[r2SCAN meta-GGA] a-InGaZnO4 (low density, 4.75 g/cc), O atom (bonded to 2 In and 1 Ga; 3.90 Å from the defect) (the higher in shift of 2 such) at interstitial H (charge -1; as H on metal; nearest metals Ga at 1.5 Å, In at 3.0 Å, Ga at 3.2 Å, Ga at 3.4 Å and Ga at 3.5 Å) (remark: not checked against measurements; a learned potential made the glass; usually not the lowest form at this charge; without the cell's charged background, about 0.2 eV higher per unit of positive charge; with the core hole its sign may differ): initial-state O 1s binding-energy shift (relative to its element's mean in the defect-free film) = -0.48 eV, initial-state O 1s binding-energy shift (relative to the same atom without the defect) = -0.04 eV